Calculated properties

Task: estimate the HSE06 on r²SCAN+rVV10 geometries result for (Ca, Ge)-codoped w-GaN with Ca on 4.17% and Ge on 4.17% of cation sites (zero external stress, single Ga44Ca2Ge2N48 SQS cell, concerted ferroelectric switching via layered hexagonal geometry).
Answer: computed band gap (at the transition state) 2.55 eV

Task: estimate the G0W0@PBEsol on r²SCAN+rVV10 geometries result for a NaCl-type MgO–ZnO superlattice with (110) orientation (fully relaxed P4/mmm cell, repeat of 1 + 1 cation layers) (remark: not checked against measurements).
Answer: computed band gap 3.80 eV

Task: estimate the DFT (LDA) result for Pca2₁ HfO2 with 6.25% Sc on cation sites, compensated by vacancies on 1.56% of O sites ((001) film, -1% biaxial strain, one Hf30Sc2O63 SQS) (remark: not checked against measurements).
Answer: computed band gap (counting any defect levels) 3.45 eV

Q: What does r²SCAN+rVV10 give for La,H-codoped t-Hf0.5Zr0.5O2 (P42/nmc) with 6.25% La on the cation sublattice and 3.12% H on the anion sublattice (zero external stress, random alloy modelled by one Hf15Zr15La2O62H2 SQS) (remark: not checked against measurements)?
A: The computed band gap (counting any defect levels) is 4.47 eV.

Task: estimate the HSE06 on r²SCAN+rVV10 geometries result for wurtzite GaN with Zn on 12.5% of the cation sites and W on 4.17% of the cation sites (stress-free, one quasi-random Ga40Zn6W2N48 cell, lowest unconstrained path found for polarization reversal in 48 formula units).
Answer: computed band gap (at the transition state) 2.19 eV

Q: What does DFT-PBEsol give for Be-doped wurtzite Zn0.67Mg0.33O with Be on 4.17% of cation sites (zero external stress, random alloy modelled by one Zn30Mg16Be2O48 SQS) (remark: the same calculation in HSE06 missed its lab check)?
A: The computed band gap (counting any defect levels) is 1.58 eV.

Q: What does HSE06 on r²SCAN+rVV10 geometries give for Pca2₁ ZrO2 with 6.25% Lu on cation sites, compensated by vacancies on 1.56% of O sites ((001) film, εxx = εyy = 0%, single SQS cell (Zr30Lu2O63), lowest unconstrained switching pathway found, 32 f.u. switched)?
A: The computed band gap (at the transition state) is 5.35 eV.

Q: What does HSE06 on r²SCAN+rVV10 geometries give for beryllium-doped o-HfO2 (Pbcn), dopant content 3.12% of cation sites, compensating oxygen-vacancy content 1.56% of oxygen sites (on a (001) polar-phase template at -2% epitaxial strain, in its own energetically favored orientation, one Hf31BeO63 quasirandom configuration) (remark: not checked against measurements)?
A: The computed band gap (counting any defect levels) is 5.71 eV.

Q: What does HSE06 on r²SCAN+rVV10 geometries give for layered hexagonal (held flat) AlN with Mg on 16.7% of the cation sites and Ti on 16.7% of the cation sites (clamped to the wurtzite phase's (0001) plane at +3% biaxial strain, one quasi-random Al32Mg8Ti8N48 cell) (remark: this method missed its lab check)?
A: The computed band gap (counting any defect levels) is 1.51 eV.

Task: estimate the HSE06 on r²SCAN+rVV10 geometries result for polar o-HfO2 with 12.5% of the cations replaced by Ti ((001) film, εxx = εyy = +2%, single SQS cell (Hf28Ti4O64), lowest unconstrained switching pathway found, 32 f.u. switched).
Answer: computed band gap (at the transition state) 4.67 eV

Q: What does HSE06 on r²SCAN+rVV10 geometries give for polar orthorhombic HfO2 (space group Pca2_1) with 6.25% of the cations replaced by Ca and 12.5% by Nb (zero external stress, random alloy modelled by one Hf26Nb4Ca2O64 SQS) (remark: not checked against measurements)?
A: The computed band gap (counting any defect levels) is 4.54 eV.

Task: estimate the DFT-HSE06 result for (Sr, Hf)-codoped w-AlN with Sr on 12.5% and Hf on 12.5% of cation sites (zero external stress, random alloy modelled by one Al36Sr6Hf6N48 SQS) (remark: this method missed its lab check).
Answer: computed band gap (counting any defect levels) 2.59 eV